Simulation summary

HSE06 predicts that V15Co [Cmmm] (remark: doubtful: it relaxed to a cell whose proportions differ from the given one's by over 8%) has an E_f of 0.0 eV per atom. r2SCAN+rVV10 gives the (010) surface plane of V6Mo2Mn [C2/m] (film thickness 4.3 Å) a calculated electronic band gap of 0.0 eV. MS-PBEl predicts that the (110) surface plane of LiMoOsAl [F-43m] (film thickness 8.5 Å) has a DOS near EF (about ±0.2 eV) of 0.678 states/eV per atom. r2SCAN gives the (101) surface of CaCu4Zn2 [I4/mmm] (11.7 Å film) (remark: doubtful) a DOS near EF (about ±0.2 eV) of 0.298 states/eV per atom. r2SCAN gives Sr3Rh4Bi4 [I-42m] a unit-cell parameter a of 8.315 Å and a lattice parameter c of 8.313 Å. HSE06 predicts that the (100) surface of Ba2MgS2I2 [I4/mmm] (5.0 Å film) has an IP of 6.3 eV. Measurements on undoped ZrV2O7 (Pa-3) find an optical gap of 2.05 eV (ceramic, 298 K, UV-vis absorption). vdW-DF-cx gives Ta substituting for V in ZrV2O7 [Pa-3] (1 in 8) a calculated width of the largest electronic gap close to EF of 2.601 eV and a calculated E_LUMO − E_HOMO of 2.601 eV. optPBE-vdW predicts that the F_i^{×} defect in SrCaCr2O8 [I-4m2] (36 atoms/cell) has a net spin magnetization integrated over the cell of 1.002 Bohr magnetons and a largest atomic spin magnetic moment of 0.467 Bohr magnetons. PET-MAD-S 1.6 (machine-learned potential) gives Ga substituting for Ti in Ti2C [I41/amd] (1 in 16) an energy of substitution of 2.2 eV. PBEsol gives Co substituting for Pd (4-fold site) in Y2Pd3RhGe4 [C222] (1 in 9) (remark: doubtful: it relaxed to a cell whose proportions differ from the given one's by over 8%) an energy of substitution of 0.4 eV. HSE06 gives the (11-20) surface plane of Ca2AsI [R-3m] (film thickness 10.8 Å) a mean NN distance of 2.958 Å, a film thickness (nucleus to nucleus) of 8.854 Å and a separation of the closest pair of atoms of 2.788 Å. r2SCAN predicts that Fe3CoNi2Ge3 [Amm2] has an average bond length from Ni to its 4 closest atoms of 2.325 Å. HSE12s gives the (10-10) surface plane of FrMnBr3 [P63/mmc] (film thickness 13.2 Å) (remark: not the ground state) a largest atomic spin magnetic moment of 4.701 Bohr magnetons. HSE06 predicts that the Ga_Co defect in CoB2O4 [C2/c] (25% Ga doping) (remark: not the ground state; doubtful) has a calculated width of the largest electronic gap close to EF of 2.351 eV. HSEsol+SOC gives the (100) surface plane of Au2AgIn [I-4m2] (film thickness 8.2 Å) a work function Φ of 4.5 eV. SCAN+rVV10 predicts that the (10-10) surface of YbAuSb [P63mc] (16.1 Å film) has a DOS near EF (about ±0.2 eV) of 0.155 states/eV per atom. r2SCAN predicts that HfO [P-62m] has a crystallographic density Dx of 12.98 g/cc, a mean NN distance of 2.161 Å and an average bond length from Hf to its 3 closest atoms of 2.200 Å. LDA gives γ-CuMoO4 a calculated E_LUMO − E_HOMO of 0.151 eV. HISS predicts that La2Pd4AgSb3 [C222] has a DOS near EF (about ±0.4 eV) of 0.270 states/eV per atom. HSEsol predicts that the (001) surface plane of Sr2Rh3Sb4 [Fmmm] (film thickness 13.3 Å) has a calculated electronic band gap of 0.0 eV. r2SCAN predicts that the V_Mo^{×} defect (site 1 of 2) in TiMo2Se6 [P3m1] (36 atoms/cell) has a DOS near EF (about ±0.4 eV) of 0.394 states/eV per atom. SevenNet-l3i5 (machine-learned potential) predicts that the Pt_Ga^{×} defect (10-fold site) in BaPt2CuGa4 [R-3m] (pure-element reservoirs, 32-atom supercell) has an E_f of -0.2 eV. r2SCAN+rVV10 gives NbRh3 [Pm-3m] a DOS near EF (about ±0.2 eV) of 0.516 states/eV per atom and an avg. Fermi velocity vF of 5.566 10⁵ m/s. r2SCAN gives the (10-10) surface plane of LaRuZn [P-62m] (film thickness 18.0 Å) a work function Φ of 2.8 eV. HISS gives a neutral Mg vacancy in MgRh2Si [Cmcm] (24-atom cell) a DOS near EF (about ±0.4 eV) of 0.337 states/eV per atom. r2SCAN gives W substituting for Zr in ZrNbSi2As2 [P4mm] (1 in 4) a unit-cell parameter a of 3.533 Å, a lattice parameter c of 8.040 Å, a mean dopant–neighbour distance over the 9 closest atoms of 2.700 Å and a relative change in volume per atom of -2.314 %. LDA gives Cs2MnSnTe4 [P-1] a largest atomic spin magnetic moment of 4.628 Bohr magnetons. MS-PBEl predicts that the Cl_Se defect (site 1 of 2) in Sc8As3PSe4 [R-3m] (substitution level 1/8) has a DOS near EF (about ±0.4 eV) of 0.407 states/eV per atom. r2SCAN0 predicts that NaLaOsH6 [F-43m] has a calculated width of the largest electronic gap close to EF of 4.748 eV and a calculated E_LUMO − E_HOMO of 4.748 eV. HSE06 gives K2NaH3Cl6 [C2/m] an energy of mixing ΔE_mix (reference states: KHCl2 and NaHCl2, both in space group R-3m) of 3.291 meV per atom. r2SCAN+SOC predicts that the (001) surface plane of MoSi2 [Pnma] (film thickness 16.7 Å) has a calculated electronic band gap of 0.0 eV. PET-OMat-S (machine-learned potential) predicts that Fe12Ga3Ge [Imm2] has a Hill-averaged shear modulus GH of 60.83 GPa, a Hill-averaged Young's modulus of 156.0 GPa, a largest normal-mode wavenumber at the simulation cell's Brillouin-zone center of 283.4 1/cm, an energy of mixing ΔE_mix (reference states: Fe3Ge and Fe3Ga, both in space group P63/mmc) of -2.182 meV per atom, an isotropic Poisson ratio (VRH) of 0.282 and a longitudinal sound velocity vl (polycrystalline) of 4.958 km s⁻¹.